First-principles data

Task: estimate the r²SCAN result for Mn₃Ir (No. 139) (under biaxial strain of +2.4% in the (001) plane, other dimensions fixed).
Answer: calculated band gap 0.00 eV
When unstrained Mn3Ir (L12 (AuCu3 type), Pm-3m) is measured, the band gap is 0 eV (metallic, no gap).

Task: estimate the HSE result for Ba₂MnSe₄ (No. 69) (-1% [100] uniaxial strain) (remark: not the ground state).
Answer: max. atomic spin moment ms 3.833 μ_B

Q: What does GGA-PBEsol give for SrN6 (P21/m)?
A: The median optical transition energy E_med is 5.692 eV.

Task: estimate the WC result for Mg4PtPd2Ag (R-3m).
Answer: DOS near EF (about ±0.2 eV) 0.363 states/eV per atom

Q: What does r²SCAN give for Cu2Ga2SSe3 (P1)?
A: The atomic volume is 21.0 Å3/atom.

Q: What does r2SCAN+rVV10 give for BaCoC₂O₆ (No. 166) (magnetic moments reversed on every other (0001) plane) (remark: doubtful: it includes the strain energy of another functional's geometry)?
A: The E − E(FM start) is 0.56 meV per Co atom.

Task: estimate the SevenNet-l3i5 (machine-learned potential) result for Ti₃Fe₄In (No. 123) (remark: without LO-TO splitting).
Answer: highest optical phonon frequency at Γ 318 1/cm

Q: What does GGA-PBEsol give for Sn3GeTe4 (P2/c) (-3% uniaxial strain along [001])?
A: The atomic volume is 29.2 Å3/atom.

Task: estimate the GGA-PBEsol result for TlBiTe (No. 62).
Answer: atomic volume 33.8 Å3/atom

Task: estimate the GGA-PBEsol result for Cs₂UO₂I₄ (No. 12).
Answer: calculated density 5.002 g/cm3, a-axis length 12.93 Å, lattice parameter b 8.517 Å, cell length c 6.477 Å and mean first-shell distance at the I site 3.028 Å

Task: estimate the HSE result for Li2Sc2SiS6 (Cc).
Answer: calculated density 2.237 g/cm3, nearest-neighbor distance averaged over all atoms 2.292 Å, a-axis length 11.51 Å, lattice parameter b 7.452 Å, cell length c 12.36 Å and lattice angle β of the conventional cell 114.7 deg

Q: What does LDA give for Pb₂BiSbTe₅ (No. 1) (remark: doubtful: it includes the strain energy of another functional's geometry)?
A: The formation energy is -0.15 eV atom⁻¹.

Q: What does LDA give for BeMg₂Te₃ (No. 36)?
A: The atomic volume is 28.2 Å3/atom.

Task: estimate the HSE result for Mg₂RhAl₃ (No. 166) (external pressure of 5 GPa).
Answer: calculated band gap 0.00 eV

Q: What does LDA give for MnCu₂Ga (No. 225) (starting from the Fm-3m structure)?
A: The magnetic moment is 0.84 μ_B/atom.

Q: What does r²SCAN give for Mg₄Ag₂Au₄InGa (No. 10)?
A: The formation energy is -0.39 eV atom⁻¹.